HSE predicts that a zinc dopant on an antimony site in a sheet of BO$_3$Sb (1 of 6 replaced) has a lattice parameter a of 4.428 Å, a lattice parameter b of 4.776 Å, a vertical distance between the top and bottom atoms of 4.183 Å, an average distance from the dopant site to its 3 nearest neighbors of 1.966 Å and a relative variation of the area per atom of -7.982 %. r²SCAN0 gives monoclinic O$_7$SrTi$_3$ in P2$_1$/m a theoretical band-gap energy of 5.05 eV.